Simulation summary

Task: estimate the HSE06 on r²SCAN+rVV10 geometries result for 2H-MoS2 (P63/mmc) with 12.5% of the Mo atoms replaced by Ta (2.3×10²¹ cm⁻³) (layered bulk crystal, periodic neutral dopants, pristine r2SCAN+rVV10 cell, no SOC) (remark: not checked against measurements).
Answer: number of mobile holes per impurity atom 1 and calculated host bandgap before doping 1.489 eV

Task: estimate the r²SCAN on r²SCAN+rVV10 geometries result for 2H-WS2 (P63/mmc) with Nb on 4.17% of the W sites (7.7×10²⁰ cm⁻³) (bulk layered crystal, periodic array of neutral dopants, at the undoped r2SCAN+rVV10 lattice, no spin-orbit coupling) (remark: not checked against measurements).
Answer: number of mobile holes per impurity atom 1

Task: estimate the LAK on r²SCAN+rVV10 geometries result for 2H-MoSe2 (P63/mmc) with a substitutional Nb_Mo density of 3.2×10²⁰ cm⁻³ (2% of the Mo sublattice) (layered bulk crystal, periodic neutral dopants, pristine r2SCAN+rVV10 cell, no SOC) (remark: not checked against measurements).
Answer: number of mobile holes per impurity atom 1

Task: estimate the LAK on r²SCAN+rVV10 geometries result for 2H-MoSe2 (P63/mmc) with 12.5% of the Mo atoms replaced by V (2.0×10²¹ cm⁻³) (layered bulk crystal, periodic neutral dopants, pristine r2SCAN+rVV10 cell, no SOC) (remark: not checked against measurements; one dopant per cell can't show mixed charge states).
Answer: number of mobile holes per impurity atom 1

Q: What does DFT-r2SCAN give for crystalline InP (F-43m) containing 6.25 Mg_In impurities per hundred In sites (1.2×10²¹ cm⁻³) (neutral dopants in a periodic supercell, lattice constants fixed at the undoped r2SCAN+rVV10 values, without SOC) (remark: not checked against measurements)?
A: The number of mobile holes per impurity atom is 1.

Task: estimate the TASK on r²SCAN+rVV10 geometries result for 2H-MoS2 (P63/mmc) with a substitutional P_S density of 3.7×10²⁰ cm⁻³ (1% of the S sublattice) (layered bulk crystal, periodic neutral dopants, pristine r2SCAN+rVV10 cell, no SOC) (remark: not checked against measurements).
Answer: number of mobile holes per impurity atom 1

Q: What does LAK on r²SCAN geometries give for crystalline germanium (Fd-3m) with 3.4×10²⁰ cm⁻³ of gallium impurities occupying 0.781% of the lattice sites (periodic dopants in the neutral charge state, undoped r2SCAN lattice vectors, spin-orbit effects omitted, bottom of the conduction band taken at L) (remark: not checked against measurements)?
A: The number of mobile holes per impurity atom is 1.

Task: estimate the LAK on r²SCAN geometries result for silicon (space group Fd-3m) with a substitutional indium concentration of 1.5×10²¹ atoms/cm³ (3.12 at.%) (periodic charge-neutral doping, pristine r2SCAN lattice constants, SOC not included) (remark: not checked against measurements).
Answer: number of mobile holes per impurity atom 1